Simulation summary

Q: What does transition-state theory on rev-vdW-DF2//r2SCAN+rVV10 give for the reaction [C4H9S]* + MoO2Br2 → Br* + [C4H9S]MoO2Br at a full inhibitor layer of butanethiol (bound by BuSH → C4H9S* + ½ H2; 5.6 per nm²) on clean (100) surface of TiN (1.78 nm² supercell, gas pressure 10 Pa) (remark: not checked against measurements; from a constrained structure, not a true saddle; the reference layer relaxed to a lower form; the top may be a constrained point on the way into the layer; with estimated vibrations)?
A: The log10 of the surface reaction rate constant relative to the adsorbed state, k in s⁻¹, T = 400 °C is -3.7.

Q: What does transition-state theory on optB88-vdW//r2SCAN+rVV10 give for tricarbonyl(trimethylenemethane)ruthenium adsorbed on a full inhibitor layer of aniline (bound by aniline → C6H6N* + H*; 1.7 per nm²) on clean amorphous HfO₂ (1.19 nm² supercell, gas pressure 10 Pa) (remark: not checked against measurements; one patch of a glass that a learned potential made; with estimated vibrations)?
A: The log10 θ_mol,eq (fractional, non-reactive) at 250 °C is -5.6.